Computed values

Calculations on triclinic Ag2Mo2O7 with DFT (r2SCAN) yield an energy of formation of -1.6 eV per atom.
Calculations on SnSiTe3 (#162) with DFT (r2SCAN) yield an energy of formation of -0.2 eV per atom.
Calculations on CaCd3Se4 (calcium cadmium selenide) (#215) with r²SCAN+rVV10 yield an energy of formation of -1.0 eV per atom.
With DFT (r2SCAN), we obtain for La3As2S (Immm) an energy of formation of -2.1 eV per atom.
Calculations on Bi3VO7 (P-1) with r²SCAN+rVV10 yield an energy of formation of -1.8 eV per atom.
Calculations on CdI2-type HfSe2 with r²SCAN+D4 yield an energy of formation of -1.6 eV per atom.
Calculations on intermetallic MgRhBi (#62) with r²SCAN+rVV10 yield an energy of formation of -0.2 eV per atom.
Calculations on Ti4Rh7Ge6 (Im-3m) with DFT (r2SCAN) yield an energy of formation of -0.7 eV per atom.
With DFT (r2SCAN), we obtain for Th6Mn23-type Lu6Fe23 an energy of formation of -0.1 eV per atom.
With DFT (r2SCAN), we obtain for YSc2S3 (yttrium scandium sulfide) (#164) an energy of formation of -2.1 eV per atom.
Calculations on NdBiO2Cl2 (#99) with r²SCANh yield an energy of formation of -2.4 eV per atom.
Calculations on Tl6Si2O7 (P-3) with DFT (r2SCAN) yield an energy of formation of -1.7 eV per atom.